monoclinic InSnS3 (indium tin sulfide) (C2/m) by rev-vdW-DF2 => formation energy from the elements -0.49 eV per atom
trigonal Ti3S5Te (P31m) by SG4 (remark: doubtful: it includes the strain energy of another functional's geometry) => formation energy from the elements -1.19 eV per atom
Sn8S5SeTe2 (P2/m) by r2SCAN meta-GGA => formation energy from the elements -0.33 eV per atom
tetragonal WGe (tungsten germanide) (P4/nmm) by r2SCAN-L => formation energy from the elements 0.16 eV per atom
orthorhombic LaInS3 (lanthanum indium sulfide) (Cmc2_1) by HSE06+D3(BJ) (remark: doubtful: it includes the strain energy of another functional's geometry) => formation energy from the elements -1.57 eV per atom
orthorhombic NbFeNi intermetallic (Pma2) by SOGGA => formation energy from the elements -0.20 eV per atom
tetragonal Pt3AgCd2 intermetallic (P4/mmm) by DFT (PBEsol) => formation energy from the elements -0.18 eV per atom
monoclinic Y6N5F (C2/m) by r2SCAN meta-GGA => formation energy from the elements -2.18 eV per atom
hexagonal VGaO3 (vanadium gallium oxide) (P6_3/mmc) by r2SCAN meta-GGA => formation energy from the elements -2.28 eV per atom
tetragonal Mn3Pd4In intermetallic (I4/mmm) by r2SCAN meta-GGA (remark: not the ground state; doubtful: it includes the strain energy of another functional's geometry) => formation energy from the elements -0.51 eV per atom
triclinic AsOI (P-1) by DFT-LDA (remark: doubtful: it includes the strain energy of another functional's geometry) => formation energy from the elements -0.93 eV per atom
monoclinic AuAgCaGeS4 (C2) by AM05 (remark: doubtful: it includes the strain energy of another functional's geometry) => formation energy from the elements -0.62 eV per atom